DFT results

1. YAsOSe2 in P4/nmm: r²SCAN+rVV10 n(O 2p) per atom summed over filled states 4.9, occupied O 2p band centre relative to the VBM -3.59 eV, n(Se 4p) per atom summed over filled states 4.4, occupied Se 4p band centre relative to the VBM -2.66 eV
2. Y₂NbMnSi₂ in P-4m2, #115: DFT-r2SCAN n(Si 3p) per atom summed over filled states 3.2, band center ε_3p − E_F of occupied Si states -2.61 eV
3. FeCu4Al5 in P4/mmm: DFT-r2SCAN n(Fe 3d) per atom summed over filled states 7.2, band center ε_3d − E_F of occupied Fe states -1.71 eV, n(Cu 3d) per atom summed over filled states 9.7, band center ε_3d − E_F of occupied Cu states -4.52 eV, n(Al 3p) per atom summed over filled states 2.5, band center ε_3p − E_F of occupied Al states -4.72 eV
4. LaAuAsO in P4/nmm, #129: DFT-r2SCAN n(La 5d) per atom summed over filled states 1.4, band center ε_5d − E_F of occupied La states -3.89 eV, n(La 4f) per atom summed over filled states 0.2, band center ε_4f − E_F of occupied La states -2.83 eV, n(Au 5d) per atom summed over filled states 9.6, band center ε_5d − E_F of occupied Au states -4.65 eV